Computed values

1. ScCuSeS in C2/m, No. 12: r2SCAN shifted to the HSE06 gap calculated blueshift of the absorption onset from the bandgap 0.47 eV, direct-transition absorption onset at α = 10 × 10⁴ cm⁻¹ 2.41 eV, α_direct at λ = 589 nm 0.84 per μm, theoretical maximum power conversion efficiency of a 0.5 μm thick solar cell from direct absorption 16.1 %